Computed values

With transition-state theory on ωB97M-V//r²SCAN+rVV10, we obtain for the reaction Hf(NO3)4 → Hf(NO3)3* + NO3* at a full inhibitor layer of (dimethylamino)trimethylsilane (bound by SiMe3(NMe2) + H* → SiC3H9* + C2H7N; 2.5 per nm²), less one molecule per cell, on amorphous HfO₂ with 6.7 OH per 100 Å² of surface (supercell area 1.19 nm², p_gas = 10 Pa) (remark: not checked against measurements; one patch of a glass that a learned potential made; with estimated vibrations) an Arrhenius activation energy referenced to the adsorbed state at 250 °C of 0.53 eV, a log10 of the first-order rate constant for reaction of the adsorbed species, in s⁻¹, at 250 °C of 8.0, a log10(k_rev/s⁻¹) at 250 °C of 6.9 and a log10 of the site-normalised forward rate (s⁻¹) at 250 °C, reverse step neglected of 4.0.